Computed values

crystal, system, method, remark, result
the gas-phase insertion IrH(CO)4 + SiCl2 → Ir(SiHCl2)(CO)4, -, ωB97M-V on a saddle from the learned potential OrbMol-v2, not checked against measurements; DFT didn't confirm this saddle, Eel(TS) − ΣE_el(isolated reactants) for the singlet path 117.2 kJ/mol
gas-phase reaction of Ni(CO)3 with N2H4 giving the oxidative-addition product Ni(NH2)2(CO)3, -, ωB97M-V on a saddle from the learned potential OrbMol-v2, not checked against measurements; DFT didn't confirm this saddle, "transition-state electronic energy relative to the separated reactants, triplet path 270.6 kJ/mol"
the gas-phase abstraction Rh(cod)Cp + Br → Rh(cyclo[CH2CH2CHCHCH2CHCHCH])Cp + HBr, "cod: 1,5-cyclooctadiene", PW6B95-D3(BJ) on a saddle from the learned potential OrbMol-v2, not checked against measurements; DFT didn't confirm this saddle, saddle-point electronic energy relative to the reactant asymptote on the doublet potential energy surface -38.0 kJ/mol
gas-phase reaction of MoBr4 with CH3OH giving the oxidative-addition product MoH(CH3O)Br4, -, r2SCAN-D4 on a saddle from the learned potential OrbMol-v2, not checked against measurements; DFT didn't confirm this saddle, "transition-state electronic energy relative to the separated reactants, triplet path 188.5 kJ/mol"
the gas-phase ligand exchange TiCpCl3 + AlH3 → TiHCl3 + AlH2Cp, -, PW6B95-D3(BJ) on a saddle from the learned potential OrbMol-v2, not checked against measurements; DFT didn't confirm this saddle, saddle-point electronic energy relative to the reactant asymptote on the singlet PES (step 2 of 2) -9.4 kJ/mol
gas-phase reaction of RhH(PF3)3 with H2 giving the oxidative-addition product RhH3(PF3)3, -, PW6B95-D3(BJ) on a saddle from the learned potential OrbMol-v2, not checked against measurements; DFT didn't confirm this saddle, saddle-point electronic energy relative to the reactant asymptote on the singlet PES (step 1 of 2) -6.9 kJ/mol
gas-phase oxidative addition Ir(C2H4)Cp + N2H4 → Ir(C2H4)(NH2)2Cp, -, ωB97M-V on a saddle from the learned potential OrbMol-v2, not checked against measurements; DFT didn't confirm this saddle, Eel(TS) − ΣE_el(isolated reactants) for the singlet path 56.6 kJ/mol
the gas-phase silylation Pt(CH3)3Cp + SiH4 → Pt(SiH3)(CH3)2Cp + CH4, -, r2SCAN-D4 on a saddle from the learned potential OrbMol-v2, not checked against measurements; DFT didn't confirm this saddle, saddle-point electronic energy relative to the reactant asymptote on the singlet PES (step 2 of 2) 95.2 kJ/mol